Q: What does DFT (r2SCAN) give for Sr3Al2O6 (I4/mmm)?
A: The shear modulus is 76 GPa and the Young's modulus is 191 GPa.

Q: What does DFT (r2SCAN) give for LuPt2Si(101) (Pnma)?
A: The work function is 3.36 eV.